First-principles data

| crystal | space group | case | theory | remark | result |
|---|---|---|---|---|---|
| monoclinic Ni5Pt3Ge3Si5 | Pm | under biaxial strain of +1.5% in the (001) plane, other dimensions fixed | SevenNet-l3i5 (machine-learned potential) | - | energy difference ΔE with respect to the unstrained lattice 6.575 meV per atom; ⟨σ_∥⟩ (tension positive) 4.879 GPa |
| hexagonal Sn6Re6Lu | P6/mmm | biaxially strained by -1.2% in the (0001) plane | DFT-PBEsol | doubtful | energy difference ΔE with respect to the unstrained lattice 6.488 meV per atom |
| TiO2 | P3121 | +3.6% biaxial strain in the (0001) plane | DFT-PBEsol | - | energy difference ΔE with respect to the unstrained lattice 10.65 meV per atom; ⟨σ_∥⟩ (tension positive) 2.533 GPa |
| zinc-blende cadmium telluride | - | +3.6% [001] uniaxial strain | DFT-PBEsol | - | energy difference ΔE with respect to the unstrained lattice 3.464 meV per atom; axial stress under uniaxial loading (tensile positive) 0.976 GPa |